We ran ωB97M-V/SMD//B3LYP-D4 on the aqueous Zr(OH)3-OZr(OH)3 + H3PO4 reaction (Zr–O cleavage, ZrO2 cluster model) (4 additional explicit water molecules, 1 M etchant, alternative to the lowest pathway found, incoming group binds to the metal first) (remark: this method missed its lab check; the metal has fewer neighbors than in many solids, so may react far more easily than its film; the metal may hold too few waters; ωB97M-V's barriers on metals are below measured ones; forms with a further bridge, which can be much lower, were left out) and found that its free energy of activation ΔG_act (25 °C, max. rise from reactants or any prior minimum) is 65.3 kJ mol⁻¹.
We ran harmonic transition-state theory on RPBE//rev-vdW-DF2 on the decomposition of surface-bound HCHO to surface-bound HCO and H on Ir(111) with 2.9 coadsorbed PF3 per nm² (1.03 nm² surface supercell) (remark: the saddle is mainly another motion than the bond's breaking) and found that its log10 of the rate constant of the forward reaction in s⁻¹ at 200 °C is 12.2, its log10 of the rate constant of the forward reaction in s⁻¹ at 300 °C is 12.3, its log10 of the rate constant of the forward reaction in s⁻¹ at 400 °C is 12.4 and its log₁₀(k_−1/s⁻¹), reverse step, per site with θ = 1 for each reacting adsorbate, T = 300 °C is 5.4.
We ran r²SCAN+rVV10 on the etch step (*Ge)SiF3 + HCl(g) → *GeH + SiClF3(g) (HCl breaking the last Si-Ge back bond) on Ge(111) with a monolayer of H (one on each outermost Ge atom) (1.25 nm² supercell) (remark: not checked against measurements) and found that its reactant adsorption energy (negative if bound) is -0.19 eV, its ΔE (separated reactants → separated products) is -0.57 eV, its reaction energy before product desorption (relative to isolated reactants) is -0.76 eV and its desorption energy E_des of the volatile product is 0.19 eV.
When an O atom (bonded to 2 In and 1 Zn at 2.01 to 2.06 Å) in amorphous mixed oxide of indium, gallium and zinc in the atomic proportions 2:1:2 (defect-free quenched configuration #6) is calculated with HSE06 on r²SCAN geometries (remark: such values missed their lab check; a learned potential made the glass), the ¹⁷O C_Q is 3.88 MHz.
When Bi on Si's site next to a vacancy of Si in diamond cubic Si (space group Fd-3m) (in its lowest form at each charge) is calculated with DFT-r2SCAN (remark: the spin is unsure), the acceptor level (0/−) above Ev is 0.56 eV, the rate of change with pressure of ET − EV for the (0/-1) level is -17 meV/GPa and the pressure coefficient of the (0/-1) transition level relative to the conduction band, as depth below the CBM is 0 meV/GPa.
We ran RPBE on r²SCAN geometries on Zn hopping between interstitial positions in RhSi (space group Pnma, no. 62) (cell setting with b < a < c) (remark: not checked against measurements) and found that its migration energy along [010] is 0.24 eV, its barrier to migration parallel to the (100) plane is 0.60 eV, its migration barrier in all three dimensions is 1.30 eV and its solution energy at the highest saddle point, relative to bulk Zn is 2.75 eV.
When H transfer to the surface (SiHCl3* → SiCl3* + H*) on the Si-terminated TaSi2(10-12) slab with a preadsorbed Ta layer of 17.7 atoms nm⁻² (1.53 nm² surface supercell) is calculated with RPBE//rev-vdW-DF2 (remark: the layer has a lower arrangement that the search missed; the surface itself rearranges; the path may rise further; only an estimate, as no saddle converged), the transition-state level on the energy profile, with the gas-phase reactant as zero is 0.44 eV.
When Re_Y in YAl3N4 (space group Cm, no. 8) (ordered alloy) is calculated with DD-RSH-CAM (remark: the carriers may be the host's own; a charge may not be stable), the maximum stable charge state is 4 e.
When Ir_Y in rhombohedral YOF is calculated with DD-RSH-CAM (remark: the carriers may be the host's own; a charge may not be stable; a further charge may be stable), the maximum stable charge state is 4 e.
When an O atom (bonded to 2 Ga at 1.79 to 1.87 Å) in amorphous mixed oxide of indium, gallium and zinc in the atomic proportions 1:2:1 (defect-free quenched configuration #5) is calculated with DFT-r2SCAN (remark: such values missed their lab check; a learned potential made the glass), the ¹⁷O C_Q is -5.40 MHz and the η (EFG) is 0.81.
When an O atom (bonded to 1 In and 2 Ga; to 2 In and 2 Ga without the defect; 3.28 Å from the defect) at an O vacancy (charge +2; the missing O was bonded to 2 In and 1 Ga; nearest metals Ga at 2.0 Å, In at 2.5 Å, In at 3.0 Å, In at 3.2 Å and Ga at 3.4 Å) in amorphous indium-gallium oxide (3:1 In:Ga) is calculated with DFT-r2SCAN (remark: not checked against measurements; a learned potential made the glass; includes a lasting rearrangement of the glass; without the cell's charged background, about 0.2 eV higher per unit of positive charge; with the core hole its sign may differ), the initial-state O 1s binding energy relative to the average for oxygen in the defect-free film is -0.32 eV and the initial-state ΔBE(O 1s) vs. the same atom without the defect is -0.48 eV.
We ran HISS on V_O near the interfaces of SiO2 on the two polar faces of 4H-SiC (3.1 Å into the amorphous SiO2 from interface 1, the Si face, (0001), of 4H-SiC against SiO2, total charge 0, reaction: Si-Si + NH3 → Si-NH2 + H-Si) (remark: one path at one site in one model; the bonds that change differ from those named; an end point may not be fully relaxed; the products have a lower arrangement; not checked against measurements) and found that its energy of the final state with respect to the neutral site plus free NH3 is -0.07 eV.
When a free-standing [0001] nanowire (d = 1.25 nm) of Pd2Al3 (space group P-3m1, no. 164) (40 atoms per unit cell, composition Al24Pd16, T = 300 K, transport along the wire axis) is calculated with PBEsol on rescaled r²SCAN geometries (remark: not checked against measurements), the conductance in the ballistic limit is 7.92 G₀, the Sharvin conductance per unit cross section GSh/A is 0.500 ×10¹⁵ S/m², the ballistic conductance per area normalized to the bulk value is 1.09 and the CRTA conductivity divided by the bulk value at identical τ is 0.761.
We ran RPBE on As at the Σ19 (116)[1-10] STGB in bcc Mo (one solute per 0.61 nm² of boundary area) (remark: only its sign in r2SCAN was checked against measurements) and found that its Rice-Wang change in work of separation per solute atom, solute at its most stable site on either fracture surface (negative if embrittling) is -1.49 eV.
We ran r²SCAN molecular dynamics on the recoil ejection of HCl from the surface of α-cristobalite SiO2(101) with 4.9 nm⁻² of single (non-geminal) silanols and 4.9 nm⁻² of added HCl (0.6858 eV recoil of HCl as a whole along the outward surface normal, no covalent bonds to the surface, H 0.34 Å below the highest atom, 1.63 nm² cell, 0 K, single trajectory) and found that its force on HCl at 28.3 fs (positive back toward the surface) is 0.24 eV/Å, its force on HCl at 56.8 fs (positive back toward the surface) is 0.25 eV/Å, its force on HCl at 89.8 fs (positive back toward the surface) is 0.20 eV/Å, its force on HCl at 128.8 fs (positive back toward the surface) is 0.16 eV/Å, its force on HCl at 170.8 fs (positive back toward the surface) is 0.12 eV/Å and its force on HCl at 220.3 fs (positive back toward the surface) is 0.10 eV/Å.
We ran DFT-PBEsol on substitutional Ni on Si sites at the (114)[1-10] symmetric tilt grain boundary of C11b-WSi2 (one solute per 0.82 nm² of boundary area) (remark: not checked against measurements; the fracture surfaces are metastable) and found that its Rice-Wang change in work of separation per solute atom, solute at its most stable site on either fracture surface (negative if embrittling) is 1.33 eV.
When the second intermediate in the aqueous cleavage of the Si-O bond of Si(OSiH3)(OH)2-OH (a cluster model of SiO2) by HF with H3PO4 (3 further explicit waters, etchant at 1 mol/L, its parts already together, associative path; at this point: adduct) is calculated with B3LYP-D4/C-PCM, the Si–O_LG distance (LG: leaving group) is 1.893 Å, the internuclear separation R(Si–F) of the new bond is 1.717 Å and the new bond–leaving group bond angle is 178 °.
When the reaction O-H* + MoO2Cl2 → O-MoO2Cl* + HCl (first ligand exchange) on hydroxylated monoclinic ZrO2 (-111) with terminal OH, bridging OH and H2O densities of 2.3, 2.3 and 2.3 nm⁻² respectively (1.33 nm² surface cell) is calculated with HSE06-D3(BJ)//r²SCAN+rVV10 (remark: not checked against measurements; other bonds change too), the ΔE_rxn (separated reactants → separated products) is -1.50 eV, the reaction energy ΔEr before product desorption, referenced to the separated reactants is -2.03 eV and the E_des of the gas-phase product is 0.53 eV.
We ran DFT-HSE06 on an Al vacancy near the interface of pseudomorphic Al0.25Ga0.75N on GaN(0001) (6.1 Å into the Al0.25Ga0.75N from interface 2, the N face, (000-1), of GaN against Al0.25Ga0.75N, at a site bonded to 4 N) (remark: one site in one model; a metastable level; the defect moves or rebonds away from this site; this method missed its lab check; includes rebonding) and found that its vertical transition level relative to the valence band maximum of GaN, q = +3 → +2 is 2.03 eV, its relaxation energy after the vertical transition from charge +3 to +2 is 1.16 eV, its vertical transition level relative to the valence band maximum of GaN, q = +2 → +3 is -0.34 eV, its relaxation energy after the vertical transition from charge +2 to +3 is 1.20 eV and its mass-weighted displacement ΔQ between charge states +3 and +2 is 14.2 amu^½ Å.
We ran DFT-HSE06 on the Li_i–Al_Hf pair in m-HfO2 (charge +1, spin 1/2, about C1 symmetry, nucleus: O with 1 Al at 1.90 Å, 1 Li at 2.08 Å and 2 Hf at 2.08 to 2.17 Å, 2.63 Å from the atom with the most spin) and found that its isotropic part of the ¹⁷O hyperfine tensor is -2.38 MHz, its uniaxial hyperfine constant b of the oxygen-17 nucleus (A∥ = a + 2b) is -2.56 MHz, its quadrupolar coupling constant χ of oxygen-17 is 1.54 MHz, its quadrupole asymmetry parameter is 0.89, its ∫(ρ↑ − ρ↓) dV over the atom's Voronoi cell is 0.013 electrons and its atomic p spin population ρp (PAW sphere) is 0.012 electrons.
We ran DFT-r2SCAN on yttrium at the (10-11)[1-210] symmetric tilt grain boundary in hcp ruthenium (substitutional at the most open Ru site, one solute per 0.66 nm²) (remark: this method missed its lab check) and found that its E_seg vs. substitutional solute in bulk Ru (E_seg < 0: segregation favored) is -0.77 eV.
We ran LAK on r²SCAN geometries on a Zn atom (bonded to 4 O; 2.48 Å from the defect) at interstitial H (charge +1; as a hydroxyl; nearest metals Zn at 2.4 Å, Zn at 2.5 Å, Zn at 2.7 Å, Zn at 2.8 Å and Ga at 3.1 Å) in amorphous mixed oxide of indium, gallium and zinc in the atomic proportions 3:1:2 (remark: such values missed their lab check; a learned potential made the glass) and found that its QCC C_Q for Zn-67 is -35.2 MHz.
We ran HSE06 ΔSCF on r²SCAN+rVV10 geometries on an Al atom (bonded to 2 C and Cl, and to O of the surface) of intact adsorbed AlMe2Cl on (0001) surface of β-Si3N4 with OH and NH coverages of 6.0 and 6.0 nm⁻² (adsorbed at a surface density of 0.67 × 10¹⁴ per cm²) (remark: not checked against measurements; the surface is metastable, as it has a lower form; a bond of the surface opens) and found that its shift in Al 2p3/2 binding energy from that of Al bonded to 2 C and Cl in gas-phase dimethylaluminum chloride (DMAC) is -2.47 eV.
We ran HSE06 on r²SCAN geometries on an O atom (bonded to 1 In and 2 Ga; 3.32 Å from the defect) at interstitial H (charge +1; as a hydroxyl; nearest metals Ga at 2.5 Å, Ga at 2.6 Å, In at 2.7 Å, Ga at 3.2 Å and Ga at 3.4 Å) in amorphous In-Ga oxide (In:Ga = 1:5) (remark: such values missed their lab check; a learned potential made the glass; includes a lasting rearrangement of the glass) and found that its ¹⁷O C_Q is 4.93 MHz.
When bilayer GaS with parallel layers in the AbbA AbbA stacking (under -2% biaxial strain, stacking listed bottom to top, anions in uppercase) is calculated with HSE06-D3(BJ) on r²SCAN+rVV10 geometries (remark: not checked against measurements; sensitive to the layer spacing, which this method didn't relax), the E_rel (reference: AbbA BccB stacking) is 85.29 meV per unit cell.
We ran rev-vdW-DF2 on an ordered monolayer of the carboxylic acid C9H18O2 (R-COOH → RCOO* + ½ H2, R = octyl) on clean rhenium (0001) surface (grafting density 5.08 molecules/nm², 1 per simulation cell) (remark: not checked against measurements) and found that its SAM formation energy per molecule vs the unfunctionalized surface and gas-phase precursor (negative if exothermic) is -2.05 eV, its ΔE_rxn per unit area (vs uncoated surface + gas, negative if exothermic) is -10.4 eV/nm² and its work function of the bare surface is 5.26 eV.
We ran binary-encounter-Bethe (BEB) theory on G0W0 levels//ωB97X-D3(BJ) on gaseous Mn(OH)(Me-amd) (name: (N,N'-dimethylacetamidinato)(hydroxo)manganese) (remark: not checked against measurements) and found that its electron-impact ionization rate constant (Maxwellian EEDF, Te = 2 eV) is 7.4e-16 m³/s, its electron-impact ionization rate constant (Maxwellian EEDF, Te = 3 eV) is 5e-15 m³/s, its electron-impact ionization rate constant (Maxwellian EEDF, Te = 5 eV) is 3e-14 m³/s and its electron-impact ionization rate constant (Maxwellian EEDF, Te = 10 eV) is 1.5e-13 m³/s.
When the gas-phase ligand transfer Ru(CH2CHCH2)2(1,5-cod) + Si2H6 → RuH(CH2CHCH2)(1,5-cod) + CH2CHCH2SiH2SiH3 (cod: 1,5-cyclooctadiene) is calculated with PBE0-D3(BJ)//ωB97X-D3(BJ) (remark: not checked against measurements), the 298 K reaction enthalpy is 63.4 kJ mol⁻¹.
We ran HSE06-D3(BJ)//r²SCAN+rVV10 on the reaction SiH4(g) → SiH3* + H* (dissociative adsorption) at two atoms of one trimer (bare As and bare As) on GaAs(111)B-2×2 free of foreign adsorbates (surface cell area 1.66 nm²) (remark: not checked against measurements) and found that its adsorption energy before reaction (negative if bound) is -0.39 eV.
When the H3PO4-promoted aqueous-phase hydrolysis of the Si-O linkage in the Si(OH)3-OSi(OSiH3)3 cluster representing SiO2 (microsolvated by 3 extra waters, 1 mol/L etchant, associative route) is calculated with r²SCAN-D4/SMD//B3LYP-D4 (remark: this method missed its lab check), the relative Gibbs energy of the pre-reactive complex (25 °C, separated reactants as zero) is 3.3 kJ mol⁻¹, the ΔG‡(TS1) vs. separated reactants (Si–O formation, 25 °C) is 61.6 kJ mol⁻¹, the Gibbs free energy of the intermediate (adduct) relative to the separated reactants at 25 °C is 46.9 kJ mol⁻¹, the free energy at 25 °C of the transition state TS2 for Si–O cleavage with 2-fold H transfer relative to the reactants at infinite separation is 56.4 kJ mol⁻¹ and the Gibbs energy ΔG of the post-reactive complex relative to the reactants at infinite separation (25 °C) is 21.5 kJ mol⁻¹.
We ran PBE0-D3(BJ) on r²SCAN+rVV10 geometries on the reaction Si-O + NH3 → Si-NH2 + H-O of one molecule with one Si-O bond in amorphous HfSiO4 network (one site chosen for a low-lying TS, bond length 1.59 Å, attacked Si neighbors: 4 O, leaving O neighbors: 1 Si + 1 Hf, Si–O–Hf angle: 117°) (remark: the same calculation in r2SCAN+rVV10 missed its lab check on reaction energies; a learned potential made the glass; other bonds change too; the search is unsure in glasses with a metal; the attacked bond doesn't fully break) and found that its energy of reaction from the separated gas molecule and glass, negative when energetically favored is -0.33 eV.
When an In atom (bonded to 6 O at 2.14 to 2.25 Å) in amorphous mixed oxide of indium, gallium and zinc in the atomic proportions 5:1:3 (defect-free quenched configuration #6) is calculated with HSE06 on r²SCAN geometries (remark: such values missed their lab check, which had only other elements; a learned potential made the glass), the ¹¹⁵In NMR quadrupolar coupling parameter C_Q is 176 MHz.